Simulation summary

formula  symmetry  theory  result
PbGe$_{51}$  R3  r²SCANh  crystal density 5.46 g/cm³; E$_{compound}$ − E$_{competing}$ phases 16 meV per atom
KYThTiO$_6$  P4/nmm  r²SCAN+rVV10  crystal density 6.03 g/cm³; E$_{compound}$ − E$_{competing}$ phases 14 meV per atom; cohesive energy E$_c$ 6.96 eV/atom
SrMg$_2$Si$_2$  I4/mmm  r²SCAN  crystal density 2.83 g/cm³; E$_{compound}$ − E$_{competing}$ phases -5 meV per atom; cohesive energy E$_c$ 3.29 eV/atom; D(E$_F$) 0.22 per eV per atom
Zn$_6$Ni$_{23}$FeO$_{30}$  Cm  r²SCAN+U  crystal density 6.78 g/cm³; E$_{compound}$ − E$_{competing}$ phases 31 meV per atom
Ta$_{35}$MoN$_{18}$  Cm  r²SCAN  crystal density 15.50 g/cm³; E$_{compound}$ − E$_{competing}$ phases 14 meV per atom; cohesive energy E$_c$ 7.87 eV/atom; D(E$_F$) 0.31 per eV per atom
Bi$_2$SiS$_4$  Ccce  r²SCAN+rVV10  crystal density 5.58 g/cm³; E$_{compound}$ − E$_{competing}$ phases 60 meV per atom; cohesive energy E$_c$ 3.65 eV/atom
MnPd7  Fm-3m  r²SCAN  crystal density 11.13 g/cm³; E$_{compound}$ − E$_{competing}$ phases -1 meV per atom; cohesive energy E$_c$ 4.19 eV/atom; D(E$_F$) 1.10 per eV per atom
CoOs4Ir4Au  P-3m1  r²SCAN  crystal density 20.88 g/cm³; cohesive energy E$_c$ 6.87 eV/atom; D(E$_F$) 0.736 per eV per atom
ZnIn2Ge3O10  Amm2  r²SCAN  crystal density 5.37 g/cm³; E$_{compound}$ − E$_{competing}$ phases 113 meV per atom; cohesive energy E$_c$ 4.57 eV/atom
MgZr$_2$Nb$_2$Al$_5$  R$\bar{3}$m  r²SCAN  crystal density 4.94 g/cm³; E$_{compound}$ − E$_{competing}$ phases 55 meV per atom; cohesive energy E$_c$ 4.80 eV/atom; D(E$_F$) 0.52 per eV per atom
Li$_2$CdAs$_4$O$_{12}$  R$\bar{3}$  r²SCAN+rVV10  crystal density 5.32 g/cm³; E$_{compound}$ − E$_{competing}$ phases 2 meV per atom; cohesive energy E$_c$ 4.31 eV/atom
TlSr$_{16}$Hf$_7$O$_{32}$  P2/m  r²SCAN  crystal density 6.51 g/cm³; E$_{compound}$ − E$_{competing}$ phases 33 meV per atom; cohesive energy E$_c$ 6.22 eV/atom; D(E$_F$) 0.05 per eV per atom
Ca2LaNi5  P-3m1  r²SCAN+rVV10  crystal density 5.11 g/cm³; E$_{compound}$ − E$_{competing}$ phases 57 meV per atom; cohesive energy E$_c$ 4.27 eV/atom; D(E$_F$) 0.60 per eV per atom
KPt$_3$In$_5$Ga  P$\bar{3}$m1  r²SCAN+rVV10  crystal density 8.41 g/cm³; E$_{compound}$ − E$_{competing}$ phases 42 meV per atom; cohesive energy E$_c$ 4.05 eV/atom; D(E$_F$) 0.39 per eV per atom
Pd$_2$ZnPb$_2$  Cmce  r²SCAN+rVV10  crystal density 11.59 g/cm³; cohesive energy E$_c$ 3.63 eV/atom; D(E$_F$) 0.477 per eV per atom
CoGeTeO$_6$  P4$_2$nm  r²SCAN  crystal density 6.33 g/cm³; E$_{compound}$ − E$_{competing}$ phases 29 meV per atom; cohesive energy E$_c$ 4.45 eV/atom; D(E$_F$) 0.02 per eV per atom